{"formula": "4H-SiC", "case": "interstitial rhodium atom (Rh_i), 4H polytype, charge +1, spin 1, about C3v symmetry, nucleus: Rh with 6 Si at 2.17 to 2.58 Å and 6 C at 2.18 to 2.33 Å, part of the defect and with the most spin", "xc": "r2SCAN on HSE06 geometries", "remark": "transition-metal guests' couplings missed their lab check; the ground state is unsure; the orbital term is left out, and may be large", "isotropic hyperfine constant a_iso of rhodium-103 [MHz]": 54.3, "anisotropic ¹⁰³Rh hyperfine constant b (A∥ = a + 2b) [MHz]": 0.49}